Calculated properties

We ran r2SCAN+U on Mg5Cd2NiO8 in P4/mmm and found that its net spin moment is 0.00 μB per atom.

We ran r2SCAN on Sr₅CdIr₄O₁₈ in C2 and found that its formation energy is -1.71 eV per atom.

When Mg3Al14O24 in Cm is calculated with r2SCAN, the net spin moment is 0.00 μB per atom.

We ran r2SCAN on LiScHf₅Zr₁₄O₃₉ in P1 and found that its volume per atom is 11.7 Å3/atom.

When Ca₂Ag₅ in Ibam is calculated with r2SCAN, the H adsorption energy (r2SCAN) is -0.37 eV, the ΔE_CO* (r2SCAN) is -0.78 eV and the difference in adsorption energy (H minus CO) at the r2SCAN level is 0.41 eV.

When K₃Na₂In₄I₉ in Immm is calculated with r2SCAN+rVV10, the formation energy is -1.11 eV per atom.

We ran G0W0@r2SCAN on ilmenite-type cadmium metastannate (start: r²SCAN) and found that its minimum direct G0W0 band gap (r2SCAN starting point) is 3.24 eV and its minimum direct gap minus fundamental gap from G0W0 on top of r2SCAN is 0.11 eV. In the lab, CdSnO3 (R-3) shows a band gap of 3.07 eV (ilmenite).

When LiBaSrMg₂AlN₄ in P2₁/m is calculated with r2SCAN, the formation energy is -0.91 eV per atom.